First-principles data

[r²SCAN+rVV10] a-SiO2 surface at a coverage of 4.1 OH/nm², band of the antisymmetric C-H stretch of CH3 bonded to N (the 2nd highest in wavenumber of 3 such; one mode per cell) at the reacting site after the step O-H* + O-Hf(C5H5)(NMe2)2* → (O)2Hf(C5H5)(NMe2)* + HNMe2 (earlier: HfCp(NMe2)3 binds at O-H and loses NMe2 as HNMe2), 1.5 nm² cell (remark: such values missed their lab check in r2SCAN+rVV10; one small patch, and a learned potential made the glass; the product may have lower forms): harmonic wavenumber = 3064 cm⁻¹, Morse-estimated fundamental ν_01 = 2928 cm⁻¹, harmonic frequency with H replaced by D = 2269 cm⁻¹
[rev-vdW-DF2] otherwise hydrogen-covered silicon (110) face, band of the antisymmetric Si-H stretch of SiH3 bonded to Ge (one mode per cell) at the reacting site after the step SiH4(g) → SiH3* + H* (at two bonded surface atoms (bare Ge and bare Ge)), 1.3 nm² cell (remark: the product may have lower forms): harmonic wavenumber = 2168 cm⁻¹